DFT results

crystal & symmetry & system & experimental value & method & remark & result \\
\hline
BaSrB2Se5 & P1 & - & - & r2SCAN+D4 & doubtful: it includes the strain energy of another functional's geometry & formation energy -1.1 eV/atom \\
orthorhombic Cu$_{3}$SbTe$_{2}$S$_{2}$ & Cmm2 & - & - & SevenNet-0 (machine-learned potential) & doubtful: it relaxed to a cell whose proportions differ from the given one's by over 8% & highest zone-centre vibration of the computed cell 261.3 cm⁻¹; energy of mixing from Cu3SbS4 and Cu3SbTe4 in the P-43m structure 11.55 meV/atom \\
tetragonal BaRh$_{2}$GeAs & I4mm & - & - & DFT-PBEsol & - & formation energy -0.8 eV/atom \\
rhombohedral platinum telluride Pt$_{3}$Te$_{2}$ & R32 & - & - & PET-OMat-S (machine-learned potential) & - & volume 22 Å³/atom \\
L21 NbFe$_{2}$Al & - & (110)-plane biaxial strain: -1% & - & hybrid DFT (HSE06) & - & calculated smallest direct gap 1.052 eV; energy relative to the unstrained cell 4.491 meV/atom; mean in-plane stress, positive in tension -5.494 GPa \\
monoclinic PtPdTe$_{3}$S & Cm & - & - & rVV10 & - & density of states within about 0.4 eV of the Fermi level 0.479 states/eV per atom; highest zone-centre vibration of the computed cell 227.7 cm⁻¹ \\
Pb4CdS3Se2 & R3m & - & - & MS-B86bl & - & calculated band gap 0.7 eV \\
InGa2B2Bi5 & R3m & - & - & DFT (r2SCAN) & without LO-TO splitting & highest zone-center phonon frequency 463 cm-1 \\
tetragonal BaO$_{2}$ & I4/mmm & shear strain of +3% between the [001] and [110] directions & unstrained BaO2 (I4/mmm): static permittivity 10.7 (298 K, at 2 MHz) & DFT-PBEsol & - & static dielectric constant 16 \\
rhombohedral indium telluride In$_{3}$Te$_{4}$ & R$\bar{3}$m & - & - & rev-vdW-DF2 & - & density of states within about 0.2 eV of the Fermi level 0.224 states/eV per atom \\
hexagonal NdHI$_{2}$ & P6$_{3}$/mmc & shear strain of +0.75% between the [11$\bar{2}$0] and [0001] directions & - & rVV10 & - & net magnetic moment 0.8 μB/atom \\
Mg2Sb2SeS3I2 & Cm & - & - & DFT (LDA) & - & volume 24 Å³/atom \\
monoclinic ordered In$_{0.2}$Ga$_{0.8}$Sb$_{0.4}$P$_{0.6}$ & Cm & - & - & DFT-PBEsol & - & bulk modulus 65 GPa \\
tetragonal potassium indium hydride K$_{2}$InH$_{5}$ & P4/mmm & - & - & PBEsol+D3(BJ) & - & hole mass (harmonic mean over directions) 0.581 m_e; shear modulus (Hill average) 12.97 GPa; Young's modulus (Hill average) 32.10 GPa; elastic constant C11 39.87 GPa; elastic constant C12 0.15 GPa \\
GaAl3As4 & P-4m2 & - & - & PET-OMat-S (machine-learned potential) & - & volume 24 Å³/atom \\
HP-Bi2O3 & P31c & -0.8% biaxial strain in the (0001) plane & unstrained Bi2O3 (β, tetragonal, P-421c): band gap 2.58 eV & GW (G₀W₀@r2SCAN) & - & calculated smallest direct gap 2.439 eV \\
Al2BNP2 & Cm & - & - & DFT (r2SCAN) & - & hole mass (harmonic mean over directions) 0.393 m_e \\
trigonal tin lead silicide SnPbSi & P3m1 & - & - & DFT (LDA) & - & lowest optical phonon at the zone centre (negative if imaginary) 28.15 cm⁻¹ \\
monoclinic BiSbSe$_{3}$ & P2$_{1}$/m & - & - & hybrid DFT (HSE06) & - & calculated band gap 1.0 eV \\
rhombohedral SnPb$_{3}$S$_{3}$Se & R3m & - & - & hybrid DFT (HSE06) & - & calculated smallest direct gap 0.543 eV \\
Zr6Al2GaN3 & C2/m & - & - & hybrid DFT (HSE06) & - & density of states within about 0.4 eV of the Fermi level 0.298 states/eV per atom; shear modulus (Hill average) 91.46 GPa; Young's modulus (Hill average) 228.3 GPa; highest zone-centre vibration of the computed cell 532.5 cm⁻¹; energy of mixing from Zr2GaN and Zr2AlN in the R-3m structure 2.603 meV/atom; Poisson's ratio (Hill average) 0.248 \\
tetragonal Au$_{2}$HgSiTe$_{4}$ & I$\bar{4}$2m & - & - & DFT (r2SCAN) & - & formation energy -0.1 eV/atom \\
orthorhombic Ta-V-Sn compound TaVSn & Imma & - & - & DFT (r2SCAN) & - & density of states within about 0.2 eV of the Fermi level 0.637 states/eV per atom \\
rhombohedral La-Mg-Ga compound La$_{4}$Mg$_{3}$Ga & R$\bar{3}$m & - & - & DFT (r2SCAN) & - & density of states within about 0.2 eV of the Fermi level 1.049 states/eV per atom \\
orthorhombic zirconium vanadium carbide ZrV$_{2}$C & Cmcm & lattice fixed to that of NbV$_{2}$C & - & DFT (r2SCAN) & - & density of states within about 0.2 eV of the Fermi level 0.670 states/eV per atom \\
cubic strontium arsenide Sr$_{4}$As & Pm$\bar{3}$m & - & - & DFT (LDA) & - & volume 43 Å³/atom \\
tetragonal ordered BeSn$_{0.5}$Si$_{0.5}$P$_{2}$ & I$\bar{4}$ & - & - & DFT-PBEsol & without LO-TO splitting & highest zone-center phonon frequency 620 cm-1 \\
PdP2O6 & Pmna & - & - & hybrid DFT (HSE06) & without LO-TO splitting & highest zone-center phonon frequency 1229 cm-1 \\
3R-NbSe2 & R3m & - & - & GFN1-xTB (tight binding) & doubtful: it relaxed to a cell whose proportions differ from the given one's by over 8%; without LO-TO splitting & highest zone-center phonon frequency 266 cm-1 \\
rhombohedral CaGeTe$_{2}$ & R$\bar{3}$m & external pressure of 1 GPa & - & DFT (r2SCAN) & - & volume 29 Å³/atom \\
tetragonal ordered NaAl$_{0.5}$Ga$_{0.5}$S$_{2}$ & I$\bar{4}$ & - & - & r2SCAN+D3(BJ) & - & formation energy -1.3 eV/atom \\
NbTaC2 & R-3m & - & - & DFT (r2SCAN) & - & resistivity from phonons at 300 K (in the basal plane) 23.13 μΩ cm; resistivity from phonons at 300 K (along c) 26.23 μΩ cm; electron-phonon coupling constant λ 0.954; electrons' mean free path at 300 K 3.414 nm \\